Simulation summary

[DFT-HSE06] CdGe2Se2 (space group P-3m1): magnetic moment per atom = 0.00 μB per atom
[DFT-PBEsol] FeCo₂ (space group P3̄m1, trigonal): phonon-limited resistivity along the most conductive direction at 300 K = 4.91 μΩ-cm, average phonon-limited current spin polarization = 80 %, unsigned mean current spin polarisation with phonon scattering alone = 80 %, phonon-limited current spin polarization P, maximized over direction = 88 %
[Boltzmann equation in PET-MAD, on a structure that the potential relaxed and DFT didn't] Pb₂SnO₆ (space group P4₂/mnm, tetragonal), temperature: 300, grain: 50: κC/(κP + κC) at 300 K (phonon BTE, ML potential) = 2.55 %, relative contribution of four-phonon processes to the scattering of heat-carrying modes at 300 K, from the Boltzmann transport equation with a machine-learned potential = 7.0 %, phonon mean free path at 50% cumulative lattice thermal conductivity at 300 K (BTE, machine-learning potential) = 47.6 nm, κph(300 K) along a from Boltzmann transport with a machine-learned force field = 13.93 W/m·K, lattice thermal conductivity along the b axis at 300 K from the Boltzmann transport equation with a machine-learning potential = 13.93 W/m·K, lattice thermal conductivity along the c axis at 300 K (BTE, MLIP) = 12.42 W/m·K
[DFT-r2SCAN] InGaAl5Sb6As (space group P1): K0 = 56 GPa
[DFT-r2SCAN] Al2AsP (space group I-42d), carriers: holes, per-atom: 0.1: SC transition temperature (r2SCAN, hole-doped, 0.1 h⁺/atom) = 1.1 K, superconducting Tc from an anisotropic r2SCAN calculation at a hole concentration of 0.1 per atom = 1.1 K, EPC constant λ at a p-type doping level of 0.1 holes/atom (r2SCAN) = 0.44, r2SCAN ωln for hole doping of 0.1 per atom = 18.3 meV
[rev-vdW-DF2] Na₂N (space group Immm, orthorhombic): magnetic moment per atom = 0.00 μB per atom
[DFT-r2SCAN] Cu2Ta2TeSe3 (space group P3m1): density = 9.02 g/cm3, energy above the lowest-energy combination of other phases = 135 meV/atom, cohesive energy (E_coh) = 4.68 eV per atom
[Meep, on r2SCAN with the gap of HSE06] LuTiTaO₆ (space group P2₁/c, monoclinic): extinction ratio of the wire-grid polariser at a wavelength of 193 nm = 44.2 dB, wire-grid polarizer transmittance at 193 nm = 17 %